DFT results

BiCuTeO6 (space group Pc) / r2SCAN / net magnetic moment μ 0.00 μ_B/atom
Pd5CdAl4 (space group No. 123) / r2SCAN / reflectance at 450 nm 22 % / reflectance at 550 nm 59 % / reflectance at 633 nm 80 % / reflectance at 650 nm 83 %
Zr2CrCoIr2Al2 (space group No. 115) / r2SCAN / density of states at the Fermi level 0.28 per eV per atom
RbNaWSe4 (space group No. 11) / r2SCAN+rVV10 / average QTAIM atomic volume of Rb 28.7 Å^3 / average QTAIM atomic volume of Na 10.2 Å^3 / average QTAIM atomic volume of W 16.9 Å^3 / average QTAIM atomic volume of Se 39.5 Å^3
Tl3CeMn2Se6 (space group C2/m) / HSE06 / calculated band-gap energy 0.00 eV
NiAu7 (space group No. 225) / r2SCAN / shear modulus 24.4 GPa / E 69.8 GPa / Poisson's coefficient ν 0.43 / density 17.8 g/cc / B 159 GPa / elastic anisotropy index Aᵁ 0.79
Zr2NiAs (space group No. 38) / r2SCAN / L* value 77 / color coordinate a* -1 / CIE b* 8 / C* (CIELAB color) 8
Sc5Cu2Al4 (space group Pbam) / r2SCAN / spectral width of the indefinite-permittivity range 0.00 eV / average imaginary part of the interband relative permittivity (800–2500 nm) 36
ordered W0.375Mo0.625 (space group No. 65) / r2SCAN / shear modulus 141 GPa / E 363 GPa / Poisson's coefficient ν 0.29 / density 13.6 g/cc / B 290 GPa / elastic anisotropy index Aᵁ 0.14
NaAg2AsCl6 (space group No. 146) / r2SCAN+rVV10 shifted to the HSE06 gap / photon energy at which the direct absorption coefficient reaches 1 μm⁻¹ 4.19 eV / calculated energy difference ΔE (absorption onset minus band gap) 0.08 eV / photon energy at which the direct absorption coefficient reaches 10 μm⁻¹ 4.30 eV / direct absorption coefficient at 589 nm 0.00 per μm / ideal PCE at 0.5 μm absorber thickness (direct transitions only) 0.0 %
SrMnF6 (space group No. 163) / r2SCAN+U / linear pressure coefficient of Eg -5.3 meV/GPa / calculated band gap volume deformation potential 0.10 eV / calculated volume deformation potential of the minimum direct band gap 0.06 eV / volume dependence of the magnetic moment, ∂ln m/∂ln V 0.02 / B 17.9 GPa
TiRhGa (space group No. 189) / r2SCAN / density of states at the Fermi level 0.29 per eV per atom